Simulation summary

1. Sc₂CS in P4̄m2, No. 115: GGA-PBEsol ΔHf -0.9 eV per atom
2. Sc₂PdCu in Fm3̄m, No. 225: r2SCAN+SOC ΔHf -0.6 eV per atom
3. KH2I in P21/m: rev-vdW-DF2 ΔHf -0.8 eV per atom
4. PbTa₂O₂F₈ in P1̄, No. 2: rev-vdW-DF2 ΔHf -3.0 eV per atom
5. Hf₃NbSe₇Te in P3m1, No. 156: TM (remark: doubtful: it includes the strain energy of another functional's geometry) ΔHf -1.2 eV per atom
6. Pd5Co2Sn in I4/mmm: HSE ΔHf -0.5 eV per atom
7. MoTiSe₃Te in Cm, No. 8: r2SCAN-L (remark: doubtful: it includes the strain energy of another functional's geometry) ΔHf -0.7 eV per atom
8. Rh₅Pt in P4/mmm, No. 123: r²SCAN (remark: doubtful: it includes the strain energy of another functional's geometry) ΔHf 0.0 eV per atom
9. Cs2AgRhCl6 in Fm-3m: OFR2 ΔHf -1.3 eV per atom
10. Mg₂GaN in R3̄m, No. 166: GGA-PBEsol ΔHf -0.5 eV per atom
11. NbVSSe₃ in P3m1, No. 156: rev-vdW-DF2 ΔHf -0.9 eV per atom
12. Sc₂CuS in Cmcm, No. 63: GGA-PBEsol ΔHf -1.1 eV per atom